Q: What does DFT-LDA give for GaAlAs2 (Pmn21)?
A: The calculated electronic band gap is 0.76 eV.

Task: estimate the PBE+D3 result for SnSiO4 (C222_1).
Answer: hole effective mass mh* harmonically averaged over directions 3.349 m0

Task: estimate the GGA-PBEsol result for a 2D sheet of AlB3N4 (remark: doubtful: the cell and its end members may not have kept one structure).
Answer: ΔE_mix vs. isostructural 2D BN and 2D AlN 261.2 meV atom⁻¹

Q: What does PET-OMat-S (machine-learned potential) give for a 2D sheet of BiSb3Se2S2Te2?
A: The ΔE_mix vs. isostructural 2D BiSb3Se4Te2 and 2D BiSb3S4Te2 is 4.714 meV atom⁻¹.

Task: estimate the vdW-DF result for a 2D sheet of Ge2SSe (Pmc2_1) (4-layer) (remark: doubtful).
Answer: electron affinity (EA) 3.48 eV

Q: What does optB88-vdW give for TaTe2 (P6_3/mmc) (remark: doubtful: it includes the strain energy of another functional's geometry)?
A: The formation energy per atom is -0.32 eV atom⁻¹.

Q: What does optB88-vdW give for the (11-20) surface of Al2CO (P-6m2) (8.6 Å film)?
A: The electron affinity (EA) is 3.10 eV.

Task: estimate the GGA-PBEsol result for MgCd3Zn2S6 (C2).
Answer: hole effective mass mh* harmonically averaged over directions 0.397 m0, GH 21.46 GPa, VRH Young's modulus 58.07 GPa, highest zone-center phonon frequency of the computed cell 366.0 cm⁻¹, ΔH_mix relative to Cd2ZnS3 (I-4m2) and Mg2ZnS3 (I-4m2) -0.125 meV atom⁻¹ and ν (Hill average) 0.353

Q: What does PET-MAD-S 1.6 (machine-learned potential) give for HfTiSi4(001) (C2/m) (d_slab = 6.4 Å)?
A: The γ_surf is 1.70 J m⁻².

Q: What does GGA-PBEsol give for a neutral vacant N site in TaNbCN (R3m) (28-atom cell, chemical potentials of the pure elements)?
A: The E_f is 1.56 eV.

Task: estimate the PET-OMAD-S (machine-learned potential) result for zinc-blende BP(110) (d_slab = 7.9 Å).
Answer: γ_surf 2.24 J m⁻²

Task: estimate the DFT-LDA result for Mg3S2Se (C2/m) (under +2% of biaxial strain in the (11-20) plane ({110} on the underlying cubic axes)).
Answer: a 6.523 Å, b 3.653 Å and c-axis lattice parameter 9.226 Å

Task: estimate the PET-OMat-S (machine-learned potential) result for Ti2SiGe(010) (C2/m) (d_slab = 3.7 Å).
Answer: γ_surf 1.54 J m⁻²

Task: estimate the PBE+D3(BJ) result for a Br dopant on a S site in Hg3S2Te (C2) (on 1 of 8 sublattice sites).
Answer: substitution energy E_sub 0.21 eV

Q: What does DFT-LDA give for C15 TaCo2 (Fd-3m)?
A: The D(E) averaged from about 0.4 eV below to about 0.4 eV above EF is 1.472 states/eV per atom and the maximum atom-resolved spin moment is 0.001 Bohr magnetons.

Q: What does GGA-PBE give for a 2D sheet of Hf3SeS4Te (remark: doubtful: the cell and its end members may not have kept one structure)?
A: The ΔE_mix vs. isostructural 2D Hf3Se5Te and 2D Hf3S5Te is -0.260 meV atom⁻¹.

Q: What does GLLB-SC give for Y2ScInN4 (Pmmm)?
A: The calculated largest gap near EF is 1.901 eV and the calculated occupied-unoccupied gap is 1.901 eV.

Task: estimate the DFT-LDA result for CdZn3O4 (Amm2).
Answer: CBM effective mass 0.12 m0

Task: estimate the GGA-PBE result for TaP (P-6m2) (remark: doubtful: it includes the strain energy of another functional's geometry).
Answer: formation energy per atom -0.96 eV atom⁻¹

Q: What does r2SCAN+rVV10 give for La3YO6(11-20) (P3m1) (d_slab = 3.8 Å)?
A: The electron affinity (EA) is 1.19 eV.

Q: What does optB88-vdW give for a vanadium dopant on a W site (site 2 of 4) in W4Ge3Si5 (Cm) (on 1 of 12 sublattice sites) (remark: doubtful: it includes the strain energy of another functional's geometry)?
A: The substitution energy E_sub is -0.76 eV.

Q: What does MACE-MPA-0 (machine-learned potential) give for AlGa3P4 (P-43m)?
A: The highest zone-center phonon frequency of the computed cell is 408.3 cm⁻¹ and the ΔH_mix relative to GaP (F-43m) and AlP (F-43m) is 2.757 meV atom⁻¹.

Task: estimate the r²SCAN result for Al7InGa2As4Sb6 (Pm).
Answer: hole effective mass mh* harmonically averaged over directions 0.200 m0 and ΔH_mix relative to In4GaAs2Sb3 (Cm) and Al4GaAs2Sb3 (Cm) 3.079 meV atom⁻¹

Task: estimate the MACE-MPA-0 (machine-learned potential) result for a neutral O vacancy in CsIO3 (R3m) (35-atom cell, from the pure elements).
Answer: E_f 1.89 eV